* amorphous GeSe2, reaction Ge-Se + H2S → Ge-SH + H-Se of one molecule with one Ge-Se bond, mean over 3 typical bonds: r2SCAN+rVV10 (remark: barely checked against measurements; a learned potential made the glass; probably about 0.2 eV too low, to judge by coupled cluster on molecules) activation energy relative to the molecule's lowest-energy state next to the bond 0.67 eV